r²SCAN+U gives trigonal LaNiIrO6 (space group P312) (remark: has imaginary modes) a wavenumber of the most imaginary phonon mode of -54 1/cm and a phonon cutoff frequency of 738 1/cm.

r²SCAN+U gives monoclinic Sr2LaWO6 (space group C2/m) (remark: has imaginary modes) a wavenumber of the most imaginary phonon mode of -69 1/cm and a phonon cutoff frequency of 770 1/cm.

r²SCAN+rVV10 predicts that orthorhombic Y3SbSe6 (space group Cmc2_1) (remark: has imaginary modes) has a wavenumber of the most imaginary phonon mode of -33 1/cm, a phonon cutoff frequency of 233 1/cm and a highest zone-centre LO frequency of 233 1/cm.

r²SCAN+U predicts that monoclinic NaHf2VF11 (space group C2/m) (remark: has imaginary modes) has a wavenumber of the most imaginary phonon mode of -52 1/cm, a phonon cutoff frequency of 652 1/cm and a highest zone-centre LO frequency of 650 1/cm.